r2SCAN+rVV10 gives KIn4(PF6)4I in #79 a magnetization M of 0.00 Bohr magnetons per atom.
r2SCAN predicts that CoAg3 in #129 has a bulk modulus B of 118 GPa.
HSE06+D3 predicts that anatase TiO2 has a magnetization M of 0.00 Bohr magnetons per atom.
r2SCAN gives Ba3HfTa2S9 in #194 a V/N of 24.1 Å^3/atom.